Formula, Symmetry, Method, Result
Hf2NbIn, P4/mmm, r2SCAN+rVV10, energy above competing phases -11 meV/atom; states at Fermi level 0.83 per eV per atom
KBaInAs2, Ima2, HSE06, energy above competing phases 14 meV/atom
ordered BaMg0.5Cd1.5, R-3m, r2SCAN+rVV10, energy above competing phases 36 meV/atom; states at Fermi level 1.06 per eV per atom
Cs2S2, P63/mmc, r2SCAN+rVV10, energy above competing phases 8 meV/atom
Li3WO3N, P63mc, r²SCAN, energy above competing phases 4 meV/atom
Na2SiN2, Pbcn, r²SCAN, energy above competing phases -23 meV/atom
Ti2Mo3Si3, P1, r2SCAN+rVV10, energy above competing phases -20 meV/atom; states at Fermi level 0.59 per eV per atom
HfBe2, P63/mmc, r2SCAN+rVV10, energy above competing phases 0 meV/atom; states at Fermi level 0.22 per eV per atom